Relaxed structures from a DFT study of interstitial H near the interface of pseudomorphic In0.5Ga0.5P on GaAs(001)

They can include metastable forms and reference structures, such as a clean host or a free molecule. Learned potentials proposed many of the starting structures, and made any amorphous part.

A periodic cell (As48Ga76HIn20P48, charge +1), relaxed in r2SCAN:
193
Lattice="11.3359 0 0 0 11.3359 0 0 0 33.8213" pbc="T T T"
Ga 2.838 2.819 0.648
Ga 8.505 2.826 0.643
Ga 2.839 8.489 0.643
Ga 8.506 8.491 0.644
Ga 0.002 5.659 0.678
Ga 5.674 5.658 0.677
Ga 0.006 11.327 0.679
Ga 5.674 11.325 0.677
As 1.408 1.429 2.073
As 7.076 1.432 2.069
As 4.265 4.221 2.068
As 9.932 4.222 2.07
As 1.407 7.099 2.069
As 7.076 7.1 2.07
As 4.265 9.889 2.068
As 9.933 9.89 2.068
Ga 0.002 2.829 3.506
Ga 5.67 2.829 3.506
Ga 2.837 5.662 3.463
Ga 8.504 5.663 3.464
Ga 0.003 8.497 3.506
Ga 5.67 8.496 3.506
Ga 2.837 11.328 3.466
Ga 8.505 11.331 3.463
As 4.247 1.406 4.895
As 9.914 1.406 4.895
As 1.422 4.256 4.894
As 7.09 4.256 4.895
As 4.246 7.074 4.894
As 9.914 7.075 4.895
As 1.422 9.923 4.896
As 7.09 9.925 4.894
Ga 0 -0.001 6.312
Ga 5.669 -0.001 6.312
Ga 2.834 2.833 6.309
Ga 8.502 2.833 6.308
Ga 0 5.667 6.312
Ga 5.668 5.667 6.312
Ga 2.835 8.501 6.309
Ga 8.502 8.501 6.309
As 1.414 1.42 7.722
As 7.082 1.421 7.722
As 4.25 4.251 7.722
As 9.918 4.252 7.722
As 1.414 7.088 7.722
As 7.082 7.088 7.722
As 4.25 9.919 7.722
As 9.918 9.919 7.722
Ga 2.832 0.004 9.136
Ga 8.5 0.004 9.136
Ga 5.666 2.838 9.135
Ga 11.334 2.838 9.135
Ga 2.832 5.672 9.135
Ga 8.5 5.672 9.136
Ga 5.666 8.506 9.136
Ga 11.334 8.506 9.136
As 4.248 1.425 10.549
As 9.915 1.426 10.549
As 1.412 4.257 10.548
As 7.08 4.255 10.55
As 4.248 7.094 10.549
As 9.916 7.093 10.549
As 1.412 9.923 10.55
As 7.08 9.924 10.549
Ga 5.664 0.008 11.96
Ga 11.331 0.008 11.958
Ga 2.83 2.844 11.961
Ga 8.498 2.842 11.964
Ga 5.664 5.676 11.959
Ga 11.333 5.676 11.96
Ga 2.83 8.51 11.964
Ga 8.498 8.511 11.962
As 1.414 1.423 13.372
As 7.084 1.419 13.378
As 4.239 4.271 13.376
As 9.909 4.27 13.377
As 1.416 7.087 13.378
As 7.084 7.088 13.374
As 4.24 9.939 13.377
As 9.907 9.939 13.376
Ga 2.825 0.018 14.803
Ga 8.496 0.011 14.811
Ga 5.661 2.847 14.764
Ga 11.33 2.846 14.765
Ga 2.829 5.681 14.811
Ga 8.496 5.681 14.807
Ga 5.664 8.514 14.764
Ga 11.329 8.515 14.764
As 4.252 1.456 16.2
As 9.924 1.454 16.204
As 1.397 4.242 16.204
As 7.065 4.245 16.199
As 4.258 7.124 16.202
As 9.921 7.124 16.2
As 1.395 9.92 16.196
As 7.065 9.909 16.204
Ga 5.654 0.015 17.59
Ga 11.325 0.014 17.599
Ga 2.828 2.851 17.631
Ga 8.492 2.852 17.624
Ga 5.664 5.685 17.595
Ga 11.326 5.686 17.59
Ga 2.829 8.533 17.615
Ga 8.494 8.516 17.633
P 1.467 1.344 18.93
P 7.124 1.349 18.913
P 4.19 4.357 18.926
P 9.849 4.357 18.922
P 1.463 7.04 18.901
P 7.131 7.017 18.933
P 4.189 10.021 18.93
P 9.851 10.021 18.933
Ga 8.47 0.017 20.344
In 5.666 2.851 20.329
In 11.322 2.851 20.318
Ga 2.831 5.727 20.319
In 5.661 8.521 20.341
In 11.328 8.515 20.333
Ga 2.828 0.016 20.358
Ga 8.492 5.684 20.36
P 9.753 1.454 21.74
P 1.522 4.321 21.7
P 4.114 1.452 21.771
P 7.207 4.25 21.772
P 4.117 7.117 21.776
P 9.775 7.123 21.771
P 1.555 9.906 21.778
P 7.197 9.927 21.783
Ga 2.852 2.972 23.077
In 11.259 11.298 23.098
In 5.667 0.039 23.192
Ga 8.492 2.849 23.198
In 5.665 5.68 23.176
In 11.315 5.689 23.172
Ga 2.808 8.481 23.214
Ga 8.491 8.519 23.202
P 1.319 1.684 24.347
P 7.22 1.418 24.624
P 4.133 4.255 24.614
P 9.776 4.279 24.613
P 1.533 7.066 24.628
P 7.205 7.086 24.612
P 4.155 9.894 24.627
P 9.803 9.918 24.629
H 2.254 0.903 25.081
In 5.677 2.827 26.028
Ga 2.841 5.659 26.047
Ga 8.485 5.672 26.043
In 11.324 8.468 26.037
Ga 8.507 11.331 26.046
In 11.275 2.905 26.099
In 5.702 8.464 26.076
Ga 3.136 10.975 26.416
P 4.173 1.404 27.511
P 9.81 1.39 27.475
P 7.197 4.248 27.466
P 1.552 4.251 27.482
P 4.141 7.054 27.48
P 9.802 7.057 27.475
P 7.215 9.924 27.476
P 1.494 9.835 27.562
Ga 2.819 2.819 28.912
Ga 8.505 2.826 28.875
In 5.677 5.649 28.935
In 0.003 5.654 28.933
Ga 2.852 8.425 28.945
Ga 8.511 8.488 28.881
In 11.329 0.011 28.966
In 5.717 11.31 28.979
P 1.552 1.43 30.341
P 7.239 1.445 30.337
P 4.128 4.208 30.322
P 9.79 4.212 30.315
P 7.221 7.1 30.316
P 4.129 9.873 30.328
P 9.79 9.876 30.324
P 1.542 7.068 30.354
Ga 2.842 5.637 31.742
Ga 8.506 5.659 31.719
Ga 2.844 11.317 31.735
Ga 8.513 11.322 31.734
In 5.673 2.824 31.78
In 11.331 2.83 31.778
In 0.002 8.492 31.781
In 5.68 8.484 31.779
P 4.196 1.314 33.167
P 9.863 1.316 33.169
P 1.48 4.323 33.175
P 7.153 4.335 33.164
P 4.195 6.98 33.166
P 9.858 6.982 33.165
P 1.483 9.998 33.168
P 7.152 9.998 33.167

A periodic cell (As48Ga76HIn20P48, charge +1), relaxed in r2SCAN:
193
Lattice="11.3359 0 0 0 11.3359 0 0 0 33.8213" pbc="T T T"
Ga 2.827 2.819 0.647
Ga 8.498 2.825 0.639
Ga 2.83 8.491 0.639
Ga 8.498 8.491 0.643
Ga 5.666 5.659 0.675
Ga 11.331 5.657 0.675
Ga 5.662 11.325 0.675
Ga 11.332 11.326 0.674
As 1.399 1.427 2.072
As 7.069 1.431 2.067
As 4.258 4.22 2.067
As 9.925 4.22 2.069
As 1.401 7.099 2.067
As 7.069 7.098 2.07
As 4.257 9.888 2.069
As 9.926 9.889 2.068
Ga 5.666 2.828 3.503
Ga 11.333 2.828 3.504
Ga 2.832 5.662 3.46
Ga 8.5 5.662 3.462
Ga 5.665 8.496 3.504
Ga 11.334 8.496 3.503
Ga 2.831 11.328 3.463
Ga 8.499 11.33 3.46
As 4.244 1.405 4.894
As 9.911 1.404 4.894
As 1.419 4.255 4.893
As 7.087 4.254 4.894
As 4.243 7.072 4.894
As 9.912 7.073 4.894
As 1.419 9.922 4.895
As 7.087 9.923 4.893
Ga 2.833 2.833 6.306
Ga 8.501 2.832 6.306
Ga 0 5.667 6.309
Ga 5.667 5.666 6.31
Ga 2.833 8.5 6.307
Ga 8.501 8.501 6.306
Ga -0.001 11.334 6.31
Ga 5.667 11.335 6.309
As 1.415 1.419 7.721
As 7.083 1.419 7.722
As 4.251 4.25 7.721
As 9.919 4.25 7.721
As 1.415 7.087 7.721
As 7.083 7.087 7.721
As 4.251 9.918 7.721
As 9.918 9.918 7.722
Ga 2.835 0.003 9.134
Ga 8.503 0.003 9.134
Ga 0.001 2.837 9.133
Ga 5.669 2.837 9.133
Ga 2.835 5.672 9.133
Ga 8.503 5.671 9.134
Ga 0.001 8.505 9.133
Ga 5.669 8.505 9.133
As 4.253 1.424 10.549
As 9.92 1.423 10.549
As 1.417 4.255 10.548
As 7.085 4.254 10.549
As 4.253 7.092 10.549
As 9.921 7.091 10.549
As 1.417 9.922 10.549
As 7.085 9.922 10.549
Ga 0.002 0.007 11.957
Ga 5.67 0.008 11.957
Ga 2.838 2.844 11.959
Ga 8.505 2.841 11.961
Ga 0.003 5.675 11.957
Ga 5.671 5.676 11.957
Ga 2.837 8.51 11.961
Ga 8.505 8.509 11.96
As 1.425 1.42 13.372
As 7.092 1.417 13.377
As 4.249 4.27 13.377
As 9.917 4.268 13.377
As 1.425 7.086 13.377
As 7.093 7.086 13.375
As 4.249 9.937 13.377
As 9.915 9.936 13.377
Ga 2.838 0.017 14.803
Ga 8.504 0.01 14.808
Ga 0.006 2.845 14.761
Ga 5.674 2.847 14.763
Ga 2.84 5.682 14.808
Ga 8.507 5.68 14.806
Ga 0.003 8.511 14.763
Ga 5.674 8.514 14.762
As 4.269 1.453 16.202
As 9.936 1.452 16.199
As 1.409 4.243 16.201
As 7.079 4.243 16.202
As 4.27 7.124 16.203
As 9.932 7.121 16.204
As 1.406 9.916 16.194
As 7.077 9.906 16.206
Ga 5.672 0.013 17.594
Ga 11.331 0.007 17.593
Ga 2.844 2.855 17.622
Ga 8.514 2.851 17.623
Ga 0.003 5.681 17.591
Ga 5.681 5.689 17.594
Ga 2.842 8.535 17.615
Ga 8.506 8.514 17.636
P 1.476 1.347 18.913
P 7.16 1.337 18.918
P 4.205 4.357 18.924
P 9.868 4.353 18.931
P 1.472 7.042 18.901
P 7.147 7.014 18.938
P 4.202 10.023 18.933
P 9.864 10.017 18.938
Ga 2.817 0.015 20.339
In 11.331 2.825 20.317
In 5.713 2.861 20.304
Ga 2.853 5.744 20.307
In 0.002 8.513 20.342
In 5.677 8.523 20.343
Ga 8.501 0.008 20.371
Ga 8.511 5.683 20.367
P 4.155 1.435 21.747
P 1.515 4.33 21.697
P 9.792 1.446 21.779
P 7.229 4.246 21.78
P 4.129 7.119 21.777
P 9.789 7.114 21.782
P 1.563 9.914 21.772
P 7.209 9.922 21.791
Ga 3.136 3.192 22.869
In 11.272 11.263 23.145
In 5.676 0.01 23.226
Ga 8.507 2.841 23.217
In 5.707 5.711 23.176
In 11.327 5.703 23.214
Ga 2.842 8.514 23.216
Ga 8.488 8.501 23.219
H 2.266 1.924 24.15
P 7.22 1.42 24.631
P 4.166 4.285 24.638
P 9.807 4.252 24.625
P 1.536 7.105 24.627
P 7.209 7.089 24.644
P 4.133 9.918 24.642
P 9.78 9.894 24.645
P 1.318 1.152 24.89
In 5.671 2.798 26.067
Ga 2.813 5.694 26.052
Ga 8.495 5.654 26.059
In 5.667 8.494 26.076
In 11.318 8.482 26.079
Ga 8.493 11.325 26.064
In 11.266 2.873 26.151
Ga 2.846 11.203 26.183
P 4.127 1.386 27.484
P 9.771 1.383 27.513
P 7.188 4.245 27.474
P 1.546 4.265 27.478
P 4.134 7.058 27.482
P 9.791 7.051 27.484
P 7.196 9.922 27.484
P 1.507 9.85 27.555
Ga 2.831 2.82 28.891
Ga 8.474 2.818 28.903
In 5.665 5.65 28.938
In 11.33 5.656 28.944
Ga 2.832 8.447 28.928
Ga 8.494 8.488 28.887
In 5.666 11.321 28.948
In 11.323 11.321 28.963
P 1.544 1.435 30.324
P 7.2 1.429 30.339
P 4.116 4.209 30.323
P 9.778 4.209 30.32
P 7.209 7.098 30.32
P 4.116 9.874 30.326
P 9.774 9.873 30.331
P 1.539 7.075 30.351
Ga 2.83 5.64 31.739
Ga 8.497 5.657 31.722
Ga 2.83 11.322 31.724
Ga 8.493 11.321 31.731
In 5.657 2.823 31.782
In 11.328 2.823 31.773
In 5.666 8.488 31.775
In 11.328 8.489 31.78
P 4.18 1.312 33.169
P 9.852 1.314 33.165
P 1.471 4.322 33.173
P 7.142 4.332 33.164
P 4.186 6.98 33.166
P 9.849 6.98 33.167
P 1.474 9.999 33.164
P 7.14 9.996 33.17

A periodic cell (As48Ga76HIn20P48, charge +1), relaxed in r2SCAN:
193
Lattice="11.3359 0 0 0 11.3359 0 0 0 33.8213" pbc="T T T"
Ga 2.831 2.834 0.639
Ga 8.499 2.834 0.639
Ga 2.831 8.501 0.639
Ga 8.499 8.502 0.638
Ga 5.664 0 0.672
Ga 11.33 0.001 0.674
Ga 5.665 5.668 0.673
Ga 11.333 5.668 0.672
As 1.403 1.439 2.067
As 7.071 1.438 2.067
As 4.26 4.228 2.067
As 9.928 4.229 2.067
As 1.404 7.106 2.067
As 7.072 7.107 2.067
As 4.26 9.897 2.067
As 9.927 9.896 2.067
Ga 2.833 0 3.46
Ga 8.501 0 3.46
Ga -0.001 2.835 3.502
Ga 5.667 2.834 3.502
Ga 2.833 5.668 3.46
Ga 8.501 5.668 3.46
Ga -0.001 8.502 3.502
Ga 5.667 8.502 3.502
As 4.247 1.409 4.893
As 9.914 1.409 4.893
As 1.423 4.259 4.894
As 7.09 4.259 4.893
As 4.247 7.077 4.893
As 9.915 7.077 4.893
As 1.422 9.927 4.894
As 7.09 9.927 4.894
Ga 0.002 0.001 6.31
Ga 5.67 0.001 6.309
Ga 2.836 2.835 6.306
Ga 8.504 2.834 6.306
Ga 0.002 5.669 6.31
Ga 5.67 5.668 6.309
Ga 2.836 8.502 6.306
Ga 8.504 8.502 6.306
As 1.419 1.419 7.722
As 7.087 1.418 7.722
As 4.254 4.249 7.722
As 9.922 4.25 7.722
As 1.419 7.087 7.722
As 7.087 7.086 7.722
As 4.255 9.917 7.721
As 9.922 9.918 7.722
Ga 2.839 0.001 9.133
Ga 8.506 0.001 9.135
Ga 0.004 2.835 9.134
Ga 5.672 2.835 9.134
Ga 2.838 5.669 9.135
Ga 8.506 5.669 9.134
Ga 0.004 8.503 9.135
Ga 5.672 8.503 9.134
As 1.423 9.918 10.549
As 4.257 1.419 10.551
As 9.925 1.419 10.551
As 1.421 4.249 10.551
As 7.089 4.25 10.55
As 4.257 7.087 10.551
As 9.924 7.087 10.551
As 7.089 9.917 10.551
Ga 0.009 0.002 11.957
Ga 5.674 0.001 11.96
Ga 2.84 2.835 11.963
Ga 8.508 2.836 11.963
Ga 0.005 5.668 11.96
Ga 5.674 5.669 11.959
Ga 2.84 8.503 11.963
Ga 8.507 8.502 11.963
As 1.427 1.411 13.381
As 7.098 1.41 13.379
As 4.253 4.26 13.378
As 9.919 4.261 13.381
As 1.429 7.077 13.379
As 7.096 7.076 13.381
As 4.252 9.928 13.38
As 9.926 9.926 13.374
Ga 2.841 0.002 14.81
Ga 8.52 0.002 14.802
Ga 0.007 2.838 14.77
Ga 5.677 2.837 14.765
Ga 2.842 5.668 14.809
Ga 8.508 5.668 14.815
Ga 0.007 8.501 14.766
Ga 5.674 8.502 14.766
As 4.272 1.442 16.203
As 9.939 1.442 16.209
As 1.411 4.234 16.209
As 7.08 4.228 16.211
As 4.271 7.104 16.207
As 9.941 7.107 16.21
As 1.41 9.897 16.206
As 7.096 9.895 16.191
Ga 0.009 0.002 17.597
Ga 5.701 0.007 17.572
Ga 2.844 2.841 17.628
Ga 8.512 2.837 17.638
Ga 0.008 5.671 17.608
Ga 5.675 5.667 17.604
Ga 2.839 8.5 17.625
Ga 8.507 8.499 17.631
P 1.487 1.329 18.929
P 7.141 1.339 18.933
P 4.195 4.34 18.936
P 9.875 4.332 18.942
P 1.475 7.014 18.948
P 7.154 6.996 18.933
P 4.249 9.991 18.889
P 9.857 10.019 18.933
Ga 2.938 0.028 20.282
In 0.031 2.842 20.344
In 5.667 2.841 20.346
In 5.681 8.491 20.343
In 11.282 8.488 20.335
Ga 2.836 5.668 20.369
Ga 8.509 5.666 20.369
Ga 8.471 11.32 20.364
P 1.754 9.77 21.635
P 9.728 1.487 21.744
P 4.126 1.433 21.785
P 1.544 4.251 21.786
P 7.201 4.253 21.778
P 4.148 7.074 21.779
P 9.779 7.095 21.801
P 7.2 9.906 21.789
H 1.155 10.752 22.464
In 5.664 0.005 23.206
Ga 2.825 2.845 23.197
Ga 8.455 2.877 23.227
In 5.663 5.65 23.213
In 11.33 5.666 23.207
Ga 8.457 8.481 23.208
Ga 2.91 8.438 23.26
In 10.947 0.309 23.544
P 7.195 1.42 24.639
P 4.119 4.235 24.634
P 9.793 4.254 24.637
P 1.533 7.079 24.634
P 7.184 7.079 24.643
P 4.134 9.924 24.642
P 1.536 1.439 24.657
P 9.722 9.851 24.707
Ga 8.442 0 26.112
In 5.657 2.832 26.078
In 11.324 2.873 26.114
Ga 2.832 5.662 26.059
Ga 8.492 5.668 26.062
In 0.019 8.483 26.098
In 5.658 8.498 26.083
Ga 2.822 11.314 26.077
P 4.119 1.402 27.477
P 9.791 1.403 27.485
P 1.536 4.279 27.5
P 7.192 4.263 27.479
P 4.124 7.067 27.482
P 9.793 7.069 27.484
P 1.524 9.931 27.497
P 7.167 9.923 27.513
In 11.323 0.004 28.949
Ga 2.828 2.83 28.891
Ga 8.489 2.837 28.888
In 5.662 5.666 28.939
Ga 2.83 8.494 28.893
Ga 8.497 8.499 28.894
In 5.641 0.006 28.957
In 11.323 5.673 28.953
P 1.541 1.444 30.325
P 7.206 1.445 30.322
P 4.115 4.222 30.322
P 9.778 4.221 30.324
P 1.542 7.112 30.328
P 7.209 7.109 30.323
P 4.105 9.887 30.331
P 9.78 9.891 30.326
Ga 2.824 -0.001 31.728
Ga 8.494 0.001 31.723
Ga 2.83 5.666 31.724
Ga 8.495 5.667 31.725
In 5.663 2.836 31.774
In 11.33 2.835 31.773
In 5.664 8.501 31.773
In 11.331 8.504 31.775
P 4.184 1.325 33.163
P 9.852 1.325 33.163
P 1.475 4.341 33.164
P 7.142 4.342 33.166
P 4.185 6.992 33.163
P 9.853 6.993 33.163
P 1.472 10.01 33.168
P 7.142 10.009 33.163

A periodic cell (As48Ga76HIn20P48, net moment 1 μB), relaxed in r2SCAN:
193
Lattice="11.3359 0 0 0 11.3359 0 0 0 33.8213" pbc="T T T"
Ga 2.844 2.837 0.634
Ga 8.513 2.837 0.634
Ga 2.844 8.506 0.634
Ga 8.511 8.504 0.635
Ga 0.016 0.007 0.675
Ga 5.678 0.002 0.665
Ga 0.009 5.671 0.666
Ga 5.68 5.671 0.67
As 1.418 1.444 2.071
As 7.082 1.441 2.064
As 4.272 4.232 2.066
As 9.939 4.232 2.066
As 1.414 7.109 2.064
As 7.083 7.109 2.068
As 4.271 9.9 2.066
As 9.94 9.9 2.065
Ga 2.841 0 3.459
Ga 8.507 -0.001 3.456
Ga 0.005 2.835 3.501
Ga 5.673 2.833 3.499
Ga 2.839 5.668 3.456
Ga 8.508 5.667 3.458
Ga 0.005 8.501 3.499
Ga 5.673 8.502 3.499
As 4.251 1.408 4.893
As 9.917 1.408 4.892
As 1.426 4.259 4.893
As 7.094 4.258 4.892
As 4.25 7.076 4.892
As 9.918 7.076 4.893
As 1.426 9.926 4.892
As 7.094 9.926 4.892
Ga 2.835 2.831 6.305
Ga 8.502 2.83 6.305
Ga 0.001 5.665 6.309
Ga 5.669 5.664 6.308
Ga 2.834 8.498 6.305
Ga 8.502 8.498 6.305
Ga 0 11.332 6.308
Ga 5.669 11.332 6.309
As 1.415 1.415 7.721
As 7.083 1.415 7.72
As 4.25 4.246 7.721
As 9.918 4.246 7.72
As 1.415 7.083 7.72
As 7.083 7.083 7.721
As 4.251 9.914 7.72
As 9.918 9.914 7.721
Ga 5.664 2.828 9.135
Ga 11.332 2.828 9.135
Ga 2.83 5.662 9.135
Ga 8.498 5.662 9.136
Ga 5.664 8.496 9.135
Ga 11.332 8.495 9.134
Ga 2.83 11.33 9.135
Ga 8.496 11.33 9.134
As 4.246 1.413 10.55
As 9.911 1.413 10.547
As 1.41 4.244 10.549
As 7.079 4.242 10.549
As 4.246 7.081 10.549
As 9.915 7.081 10.55
As 1.41 9.909 10.548
As 7.078 9.912 10.55
Ga 2.825 2.826 11.965
Ga 8.493 2.826 11.966
Ga 5.659 5.66 11.959
Ga 11.328 5.66 11.963
Ga 2.825 8.493 11.966
Ga 8.493 8.494 11.965
Ga 5.659 11.328 11.963
Ga 11.324 11.325 11.956
As 1.407 1.398 13.369
As 7.08 1.401 13.38
As 4.236 4.252 13.376
As 9.904 4.25 13.378
As 1.413 7.069 13.38
As 7.08 7.068 13.375
As 4.235 9.918 13.379
As 9.903 9.919 13.378
Ga 5.655 2.827 14.771
Ga 11.324 2.819 14.766
Ga 2.824 5.658 14.816
Ga 8.488 5.659 14.813
Ga 5.656 8.489 14.768
Ga 11.323 8.493 14.772
Ga 2.812 11.327 14.807
Ga 8.489 11.325 14.816
As 4.235 1.434 16.193
As 9.917 1.43 16.206
As 1.393 4.211 16.198
As 7.059 4.223 16.206
As 4.253 7.098 16.207
As 9.916 7.096 16.203
As 1.39 9.888 16.207
As 7.056 9.885 16.202
Ga 2.82 2.826 17.641
Ga 8.486 2.826 17.635
Ga 11.321 5.646 17.591
Ga 5.655 5.659 17.611
Ga 2.82 8.492 17.637
Ga 8.484 8.489 17.635
Ga 5.632 11.326 17.581
Ga 11.318 11.325 17.607
P 1.457 1.324 18.934
P 7.093 1.326 18.896
P 4.182 4.326 18.938
P 9.853 4.324 18.931
P 1.464 6.969 18.91
P 7.128 6.992 18.938
P 4.176 9.999 18.929
P 9.842 9.991 18.929
In 5.651 8.5 20.346
In 11.318 8.457 20.312
Ga 8.435 11.325 20.322
In 5.653 2.821 20.351
In 11.33 2.827 20.353
Ga 2.82 5.66 20.371
Ga 8.495 5.655 20.369
Ga 2.816 11.331 20.368
P 9.694 1.442 21.702
P 1.545 9.845 21.731
P 4.104 1.425 21.788
P 1.542 4.23 21.788
P 7.203 4.232 21.775
P 4.108 7.099 21.776
P 9.777 7.087 21.78
P 7.198 9.897 21.777
In 11.123 11.162 22.965
Ga 8.477 2.827 23.213
Ga 2.926 2.923 23.221
In 5.694 5.705 23.176
In 11.333 5.667 23.194
Ga 2.822 8.491 23.22
Ga 8.479 8.483 23.213
In 5.658 11.332 23.192
H 0.989 0.888 24.005
P 7.191 1.415 24.628
P 9.8 4.239 24.617
P 4.197 4.317 24.64
P 1.533 7.08 24.632
P 7.209 7.082 24.643
P 4.129 9.915 24.629
P 9.761 9.883 24.637
P 1.859 1.713 24.948
Ga 8.496 0.006 26.042
Ga 8.516 5.667 26.049
In 5.684 2.85 26.069
In 11.318 2.904 26.133
Ga 2.85 5.686 26.059
In 0.016 8.514 26.056
In 5.677 8.508 26.062
Ga 2.931 11.326 26.139
P 4.205 1.42 27.535
P 9.806 1.401 27.476
P 1.555 4.307 27.516
P 7.224 4.268 27.484
P 4.147 7.088 27.486
P 9.821 7.08 27.472
P 1.549 9.933 27.486
P 7.213 9.936 27.479
In 0.014 0.007 28.929
Ga 2.853 2.847 28.887
Ga 8.521 2.841 28.885
In 5.683 5.675 28.926
Ga 2.849 8.51 28.89
Ga 8.517 8.506 28.869
In 5.722 0.007 28.97
In 0.02 5.708 28.953
P 1.562 1.451 30.319
P 7.256 1.458 30.349
P 4.138 4.237 30.327
P 9.809 4.237 30.32
P 1.57 7.135 30.346
P 7.232 7.118 30.316
P 4.14 9.901 30.326
P 9.801 9.898 30.317
Ga 2.848 0.006 31.716
Ga 8.529 0.003 31.729
Ga 2.85 5.675 31.724
Ga 8.514 5.673 31.714
In 0.014 2.84 31.762
In 5.682 2.842 31.768
In 0.009 8.518 31.773
In 5.683 8.503 31.763
P 4.201 1.332 33.162
P 9.879 1.332 33.169
P 1.491 4.345 33.163
P 7.161 4.348 33.164
P 4.205 7 33.167
P 9.868 7 33.162
P 1.492 10.02 33.167
P 7.16 10.012 33.163

A periodic cell (As48Ga76HIn20P48, charge -1), relaxed in r2SCAN:
193
Lattice="11.3359 0 0 0 11.3359 0 0 0 33.8213" pbc="T T T"
Ga 2.848 2.797 0.64
Ga 8.515 2.813 0.631
Ga 2.847 8.476 0.631
Ga 8.515 8.477 0.634
Ga 0.009 5.642 0.669
Ga 5.682 5.644 0.666
Ga 0.015 11.312 0.665
Ga 5.681 11.311 0.666
As 1.416 1.412 2.074
As 7.083 1.421 2.066
As 4.272 4.208 2.067
As 9.937 4.21 2.071
As 1.415 7.087 2.067
As 7.083 7.087 2.069
As 4.271 9.877 2.068
As 9.941 9.878 2.067
Ga 0.011 2.817 3.5
Ga 5.679 2.818 3.499
Ga 2.845 5.652 3.455
Ga 8.511 5.653 3.459
Ga 0.011 8.486 3.499
Ga 5.678 8.486 3.499
Ga 2.845 11.316 3.461
Ga 8.513 11.321 3.455
As 4.253 1.398 4.894
As 9.921 1.398 4.894
As 1.429 4.249 4.894
As 7.096 4.249 4.895
As 4.253 7.066 4.894
As 9.921 7.067 4.894
As 1.428 9.915 4.896
As 7.096 9.917 4.893
Ga 2.842 2.827 6.306
Ga 8.51 2.828 6.306
Ga 0.008 5.662 6.309
Ga 5.676 5.662 6.31
Ga 2.842 8.495 6.307
Ga 8.51 8.496 6.306
Ga 0.008 11.329 6.311
Ga 5.676 11.33 6.31
As 1.42 1.418 7.723
As 7.087 1.418 7.721
As 4.256 4.249 7.722
As 9.923 4.249 7.722
As 1.42 7.086 7.721
As 7.088 7.086 7.723
As 4.255 9.917 7.723
As 9.923 9.916 7.722
Ga 2.839 0.003 9.14
Ga 8.505 0.004 9.136
Ga 0.005 2.838 9.138
Ga 5.673 2.837 9.138
Ga 2.839 5.673 9.136
Ga 8.507 5.671 9.14
Ga 0.005 8.505 9.138
Ga 5.673 8.506 9.138
As 9.918 1.428 10.548
As 1.418 4.262 10.546
As 4.252 7.096 10.549
As 7.085 9.927 10.549
As 4.254 1.429 10.551
As 7.085 4.257 10.552
As 9.923 7.096 10.551
As 1.417 9.925 10.552
Ga 5.672 0.013 11.967
Ga 11.333 0.014 11.964
Ga 8.504 2.845 11.973
Ga 2.837 2.853 11.966
Ga 0.006 5.681 11.968
Ga 5.669 5.68 11.965
Ga 2.836 8.514 11.972
Ga 8.505 8.517 11.969
As 1.412 1.438 13.365
As 7.089 1.425 13.383
As 4.244 4.279 13.38
As 9.917 4.275 13.377
As 1.422 7.094 13.384
As 7.089 7.095 13.372
As 4.244 9.947 13.377
As 9.911 9.946 13.38
Ga 2.822 0.036 14.799
Ga 8.502 0.021 14.829
Ga 0 2.856 14.785
Ga 5.666 2.856 14.779
Ga 2.835 5.689 14.829
Ga 8.506 5.691 14.809
Ga -0.001 8.526 14.78
Ga 5.67 8.523 14.772
As 4.237 1.47 16.193
As 9.93 1.464 16.216
As 1.4 4.255 16.217
As 7.083 4.255 16.194
As 4.265 7.138 16.205
As 9.924 7.13 16.2
As 7.067 9.918 16.208
As 1.396 9.95 16.189
Ga 5.638 0.029 17.587
Ga 11.333 0.031 17.634
Ga 8.503 2.869 17.649
Ga 5.684 5.695 17.599
Ga 11.326 5.699 17.617
Ga 8.503 8.524 17.647
Ga 2.833 8.569 17.612
Ga 2.826 2.861 17.662
P 7.094 1.369 18.886
P 4.209 4.38 18.91
P 9.869 4.356 18.947
P 7.142 7.028 18.936
P 1.459 7.1 18.875
P 4.194 10.033 18.935
P 9.846 10.027 18.939
P 1.465 1.364 18.961
Ga 8.429 0.034 20.324
Ga 2.848 5.794 20.268
Ga 2.834 0.026 20.392
In -0.001 2.863 20.429
In 5.661 2.865 20.354
Ga 8.505 5.694 20.382
In 5.674 8.534 20.364
In 11.328 8.536 20.379
P 1.616 4.392 21.633
P 9.702 1.411 21.705
P 4.134 1.45 21.788
P 7.216 4.256 21.78
P 4.129 7.131 21.77
P 9.803 7.103 21.799
P 1.562 9.92 21.808
P 7.211 9.93 21.789
Ga 2.84 2.953 23.106
In 5.653 0.002 23.227
In 11.306 0.025 23.156
Ga 8.522 2.845 23.212
In 0.008 5.592 23.192
In 5.668 5.688 23.188
Ga 2.84 8.495 23.24
Ga 8.517 8.523 23.218
P 0.808 2.234 23.835
P 7.218 1.413 24.631
P 4.152 4.247 24.619
P 1.535 7.052 24.625
P 7.173 7.134 24.623
P 9.841 9.921 24.64
P 9.719 4.318 24.668
P 4.124 9.91 24.666
H 1.779 0.661 25.432
Ga 2.848 5.646 26.041
Ga 8.43 5.702 26.037
Ga 8.521 11.326 26.043
In 5.654 2.797 26.058
In 11.31 2.868 26.052
In 0.017 8.467 26.071
In 5.655 8.508 26.074
Ga 2.829 11.18 26.21
P 4.159 1.351 27.508
P 9.844 1.373 27.474
P 1.564 4.223 27.477
P 7.196 4.229 27.477
P 4.155 7.032 27.492
P 9.792 7.048 27.477
P 7.224 9.915 27.481
P 1.553 9.771 27.603
Ga 2.859 2.789 28.877
Ga 8.523 2.802 28.858
In 0.01 5.631 28.901
In 5.68 5.622 28.932
Ga 8.518 8.48 28.875
In 0.026 11.284 28.927
In 5.699 11.308 28.943
Ga 2.854 8.386 28.954
P 1.562 1.407 30.324
P 7.248 1.417 30.33
P 4.128 4.188 30.334
P 9.8 4.196 30.313
P 7.227 7.082 30.319
P 4.142 9.852 30.333
P 9.797 9.867 30.333
P 1.548 7.024 30.37
In 0.012 2.804 31.749
Ga 2.842 5.606 31.745
Ga 8.515 5.642 31.705
Ga 2.852 11.301 31.712
Ga 8.521 11.31 31.723
In 5.688 2.802 31.756
In 0.011 8.47 31.76
In 5.688 8.47 31.767
P 4.205 1.298 33.164
P 9.873 1.305 33.169
P 1.483 4.293 33.185
P 7.16 4.317 33.162
P 4.201 6.963 33.168
P 9.867 6.967 33.166
P 1.491 9.981 33.163
P 7.161 9.983 33.171
